First-principles data

K2NiF4-type dicalcium silicate (space group I4/mmm), biaxial ε_∥ = +1%, (100) plane; r2SCAN+D4 (remark: without LO-TO splitting); highest zone-center phonon frequency: 773 cm⁻¹
In2C3N6 (space group C2/m), same cell size and shape as Y2C3N6; r²SCAN (remark: without LO-TO splitting); highest zone-center phonon frequency: 2033 cm⁻¹
CsMg4PAs2 (space group P4/mmm), +2% (100) biaxial strain, out-of-plane dimension fixed; MACE-MPA-0 (machine-learned potential) (remark: without LO-TO splitting); highest zone-center phonon frequency: 278 cm⁻¹
Sc3CuAl2 (space group P4/mmm); HISS (remark: without LO-TO splitting); highest zone-center phonon frequency: 295 cm⁻¹
Cd3Zn2Se2Te3 (space group R3m), biaxial ε_∥ = -0.75%, (0001) plane; Stillinger-Weber (force field) (remark: without LO-TO splitting); highest zone-center phonon frequency: 295 cm⁻¹
CaGe (space group Cmcm), biaxial ε_∥ = -3%, (001) plane; r²SCAN (remark: without LO-TO splitting); highest zone-center phonon frequency: 242 cm⁻¹
Al5PBi2Sb2 (space group R3m), +1.6% (0001) biaxial strain, out-of-plane dimension fixed; PET-OMat-S (machine-learned potential) (remark: without LO-TO splitting); highest zone-center phonon frequency: 398 cm⁻¹
MnTiF6 (manganese hexafluorotitanate) (space group Fm-3m), uniaxially strained by +2% along [111]; PBEsol (remark: without LO-TO splitting); highest zone-center phonon frequency: 614 cm⁻¹
BaMg2P2 (space group I4/mmm); PBEsol (remark: without LO-TO splitting); highest zone-center phonon frequency: 345 cm⁻¹
Sn3Ge11 (space group R3m); r²SCAN (remark: without LO-TO splitting); highest zone-center phonon frequency: 281 cm⁻¹
MgSc3N (space group Pm-3m); PBEsol (remark: without LO-TO splitting); highest zone-center phonon frequency: 402 cm⁻¹
NiTa (space group P4/nmm); LDA (remark: without LO-TO splitting); highest zone-center phonon frequency: 229 cm⁻¹